First-principles data

Crystal	Space group	Case	Method	Remark	Result
reaction Ni(PF3)4(g) + 2 SiH3Cl(g) → NiSi(s) + 4 PF3(g) + SiCl2(g) + 3 H2(g)	-	-	CCSD(T) with measured sublimation enthalpies and rev-vdW-DF2's formation energy of the solid	-	ΔH_rxn(298 K) 2.04 eV
unsupported (010) nanosheet comprising 12 cationic layers of m-HfO2 (P21/c)	-	bare	r2SCAN+rVV10	not checked against measurements	mean cation q_Bader (cation layer 1 from the surface, two-face average) 2.61 e; mean cation q_Bader (cation layer 2 from the surface, two-face average) 2.64 e; mean cation q_Bader (cation layer 3 from the surface, two-face average) 2.65 e; mean cation q_Bader (cation layer 4 from the surface, two-face average) 2.65 e; mean cation q_Bader (cation layer 5 from the surface, two-face average) 2.65 e; mean cation q_Bader (cation layer 6 from the surface, two-face average) 2.65 e
substitutional F on the O site in amorphous Ga-Zn-O (Ga:Zn = 1:1)	-	charge +1, as a fluoride ion, with F bonded to Ga at 1.91 Å, Zn at 2.00 Å, Ga at 2.34 Å	r2SCAN	a learned potential made the glass	maximum harmonic wavenumber ν̃_max of the defect atoms, host held fixed 476 cm-1; Bader partial charge on that fluorine -0.80 e
CH3NCH(ads) → CH2NCH(ads) + H(ads) on Si-terminated IrSi(011) (axes b < a < c)	-	-	r2SCAN+rVV10//rev-vdW-DF2	the same calculation in rev-vdW-DF2 missed its lab check	Ea from the adsorbed reactant 1.48 eV
single gas-phase pair of neutral Na and Pb atoms	-	lowest electronic state found, spin-unrestricted	scalar-relativistic ωB97M-V	unlike r2SCAN's	net number of unpaired electrons at 1.1 Å 1
Al2O3(0001) (α phase, clean surface)	-	surface O atom (bonded to 2 Al, and to C of the adsorbate; 0.2 Å above the adsorbate-free surface's top heavy atom) beside intact adsorbed CF3COOH, coverage 0.73 per nm²	r2SCAN on r2SCAN+rVV10 geometries	at best metastable, as a reacted form is lower; a bond of the surface opens	initial-state Bader charge of O (no core hole) -1.36 e; final-state Bader charge of O, including the core-hole charge -0.81 e
gaseous Mn(OAc)⁺	-	cation of: (acetato)manganese	ωB97M-V//ωB97X-D3(BJ)	-	ground-state multiplicity 6
wz-AlN with Hf and compensating vacancies on 6.25% and 2.08% of the cation lattice sites, respectively	-	(0001) film at +1% biaxial strain, one quasi-random Al44Hf3N48 cell, single domain	LDA	the same calculation in r2SCAN+rVV10 missed its lab check	clamped-film piezoelectric coefficient d33,f along the film normal 7.70 pm/V
BN	F-43m	intrinsic stacking fault on (111), under 3% tensile strain along the plane's normal, counting the work against that constant stress	r2SCAN	not checked against measurements	fault energy per unit area 110 mJ/m²
amorphous InGaZnO4 with an amorphous Al2O3 overlayer	-	O atom (bonded to 3 Al at 1.79 to 1.82 Å; 4.4 Å from the defect's centre; 0.8 Å into the amorphous Al2O3 from the interface) at an O vacancy (charge 0; 5.1 Å into the amorphous Al2O3 from the interface) in a stack	PBEsol ΔSCF on HSE06 geometries	atoms' shifts narrowly missed their lab check; one small model of the interface; the band offset between the layers probably has the wrong sign	O 1s binding energy shift relative to the average inside the defect-free amorphous InGaZnO4 0.61 eV; initial-state contribution to the O 1s core-level shift relative to the mean line position inside defect-free amorphous InGaZnO4 -0.64 eV; ΔBE(O 1s), final-state component, w.r.t. avg. BE inside defect-free a-InGaZnO4 1.25 eV
barium-doped ZrO2 in the polar Pca2_1 phase, Ba on 3.12% of cation sites with compensating V_O on 1.56% of O sites	-	(001) film at 0% biaxial strain, one quasi-random Zr31BaO63 cell, uniform polarization reversal with oxygen crossing the cation planes, through Pbcm	r2SCAN	the same calculation in r2SCAN+rVV10 missed its lab check; real films switch at far lower fields	Ec (intrinsic, max. path slope, forward) 15.9 MV/cm; intrinsic coercive field from the maximum slope of the switching path, backward 15.1 MV/cm
AlHBr2* → AlHBr* + Br* on W(110)	-	-	RPBE//rev-vdW-DF2	the saddle is mainly another motion than the bond's breaking; the top lies below the separated reactants or products	Ea from the adsorbed reactant -0.09 eV; transition-state energy referenced to the vapour-phase reactant -2.12 eV